DFT results

Compound  Symmetry  System  Method  Remark  Result
hexagonal SiC  P63mc, #186  one Pb atom replacing Si at a (6,2) stacking fault (double Shockley type) on the (0001) plane, 4H, Zhdanov sequence towards the Si face, q = 0  r²SCAN (VASP)  not checked against measurements  stacking-fault segregation energy (site closest to the fault plane, bulk h-site reference, negative if favorable) 0.046 eV; minimum segregation energy near the stacking fault (bulk h-site reference, negative for binding) 0.045 eV
Ta_Si in δ-Ni2Si(100) (Ni termination, depth 0.6 Å)  -  b < a < c setting  rev-vdW-DF2  this method missed its lab check on pure metals; reference state: metastable, as a structure with a displaced host atom lies lower  energy of segregation from the corresponding site 3.5 Å deep to this site (negative if favorable) 0.08 eV